First-principles data

a-Si$_{3}$N$_{4}$ surface bearing 4.3 NH$_{2}$ groups and 4.3 NH groups per nm², reaction N-H* + GeCl4 → N-GeCl3* + HCl, 1.16 nm² surface unit cell / r²SCAN+rVV10 (remark: not checked against measurements; its edge-sharing tetrahedra may be unusually reactive; one patch of a glass that a learned potential made; the slab has a lower form) / overall reaction energy, separated reactants to separated products: -0.06 eV
elementary step CH$_{3}$CHC* + O* → CH$_{2}$CHC* + OH* on Co(0001) / optB88-vdW//rev-vdW-DF2 (remark: not checked against measurements) / Δ$_{r}$E for separately adsorbed species: 0.39 eV
the reaction RhH(PF3)4* + H* → Rh(PF3)4* + H2* on Rh(111) / r²SCAN+rVV10//rev-vdW-DF2 (remark: this method puts whole depositions too far uphill; an adsorbed state has a lower form, perhaps behind a barrier; the slab's lower magnetic state isn't used) / Δ$_{r}$E for separately adsorbed species: -0.67 eV
IrF₆* + AlCl₃* → IrF₅* + AlCl₃F* step on the (110) surface of IrAl with mixed Al/Ir termination / r²SCAN+rVV10//rev-vdW-DF2 (remark: this method puts whole depositions too far uphill; the surface itself rearranges) / Δ$_{r}$E for separately adsorbed species: -2.38 eV